Computed values

Formula; Method; Remark; Result
pseudomorphic Pt film on Ag(110); PBEsol; "the same calculation in r2SCAN+rVV10 missed its lab check on wetting; two layers have merged into one denser, buckled layer"; "film growth energy per atom for monolayer 2, referenced to the relaxed bulk metal -0.13 eV; film growth energy per atom for monolayer 3, referenced to the relaxed bulk metal 0.24 eV"
pseudomorphic V film on Pd(110); r2SCAN+rVV10; "this method missed its lab check on wetting; the slab's magnetism may be an artefact"; "film growth energy per atom for monolayer 2, referenced to the relaxed bulk metal 0.32 eV; film growth energy per atom for monolayer 3, referenced to the relaxed bulk metal -0.16 eV; energy per atom to bury the first monolayer beneath the top substrate layer -0.53 eV"
pseudomorphic Rh film on Mo(100); PBEsol; "the same calculation in r2SCAN+rVV10 missed its lab check on wetting; a stack has a lower form in a 2×2 cell"; "film growth energy per atom for monolayer 2, referenced to the relaxed bulk metal 0.42 eV; film growth energy per atom for monolayer 3, referenced to the relaxed bulk metal 0.35 eV"
pseudomorphic Co film on Ag(110); r2SCAN+rVV10; "this method missed its lab check on wetting; two layers have merged into one denser, buckled layer; the reference is hcp Co, though this method puts fcc lower"; "film growth energy per atom for monolayer 2, referenced to the relaxed bulk metal 0.65 eV; film growth energy per atom for monolayer 3, referenced to the relaxed bulk metal -0.03 eV"
pseudomorphic Ti film on Pd(110); rev-vdW-DF2; "the same calculation in r2SCAN+rVV10 missed its lab check on wetting; a stack has a lower form in a 2×2 cell"; "film growth energy per atom for monolayer 2, referenced to the relaxed bulk metal 0.33 eV; film growth energy per atom for monolayer 3, referenced to the relaxed bulk metal -0.23 eV"
pseudomorphic Nb overlayer on clean TaC(100); r2SCAN+rVV10; "this method missed its lab check on wetting; a stack has a lower form in a 2×2 cell"; "film growth energy per atom for monolayer 2, referenced to the relaxed bulk metal 0.19 eV; film growth energy per atom for monolayer 3, referenced to the relaxed bulk metal -0.25 eV"
pseudomorphic Ni on Pd(110); RPBE; "the same calculation in r2SCAN+rVV10 missed its lab check on wetting; the slab's magnetism may be an artefact"; "film growth energy per atom for monolayer 2, referenced to the relaxed bulk metal 0.52 eV; energy per atom to bury the first monolayer beneath the top substrate layer -0.01 eV"
pseudomorphic Cu film on Au(110); PBEsol; "the same calculation in r2SCAN+rVV10 missed its lab check on wetting; two layers have merged into one denser, buckled layer; a form with a torn or sheared substrate is lower"; film growth energy per atom for monolayer 2, referenced to the relaxed bulk metal 0.48 eV
pseudomorphic W on clean cubic TaN(100); RPBE; "the same calculation in r2SCAN+rVV10 missed its lab check on wetting; depends on the slab's thickness, as the crystal is unstable; includes a change of the substrate itself; a soft, vacancy-free slab, unlike the real crystal; the slab's layers can slide, which moves energies by 0.2 eV"; film growth energy per atom for monolayer 2, referenced to the relaxed bulk metal -0.54 eV
pseudomorphic Co film on Ni(111); r2SCAN+rVV10; "this method missed its lab check on wetting; the program warned about an electronic state; the reference is hcp Co, though this method puts fcc lower"; "film growth energy per atom for monolayer 2, referenced to the relaxed bulk metal -0.11 eV; film growth energy per atom for monolayer 3, referenced to the relaxed bulk metal 0.01 eV"
pseudomorphic Zn film on Ag(110); r2SCAN+rVV10; "this method missed its lab check on wetting; two layers have merged into one denser, buckled layer"; "film growth energy per atom for monolayer 2, referenced to the relaxed bulk metal 0.07 eV; film growth energy per atom for monolayer 3, referenced to the relaxed bulk metal -0.20 eV"
pseudomorphic Fe film on Pd(110); RPBE; "the same calculation in r2SCAN+rVV10 missed its lab check on wetting; the slab's magnetism may be an artefact"; "film growth energy per atom for monolayer 2, referenced to the relaxed bulk metal 0.59 eV; film growth energy per atom for monolayer 3, referenced to the relaxed bulk metal -0.09 eV; energy per atom to bury the first monolayer beneath the top substrate layer -0.30 eV"
pseudomorphic Cu on Ag(110); rev-vdW-DF2; "the same calculation in r2SCAN+rVV10 missed its lab check on wetting; two layers have merged into one denser, buckled layer"; "film growth energy per atom for monolayer 2, referenced to the relaxed bulk metal 0.29 eV; film growth energy per atom for monolayer 3, referenced to the relaxed bulk metal -0.03 eV"
pseudomorphic Ru film on Ag(110); RPBE; "the same calculation in r2SCAN+rVV10 missed its lab check on wetting; a layer relaxed to another structure in this method"; film growth energy per atom for monolayer 2, referenced to the relaxed bulk metal 0.18 eV
pseudomorphic Fe on Au(110); rev-vdW-DF2; "the same calculation in r2SCAN+rVV10 missed its lab check on wetting; two layers have merged into one denser, buckled layer; a form with a torn or sheared substrate is lower"; film growth energy per atom for monolayer 2, referenced to the relaxed bulk metal 0.79 eV
pseudomorphic Zn on Au(110); r2SCAN+rVV10; "this method missed its lab check on wetting; two layers have merged into one denser, buckled layer; includes a change of the substrate itself; a form with a torn or sheared substrate is lower"; film growth energy per atom for monolayer 2, referenced to the relaxed bulk metal 0.17 eV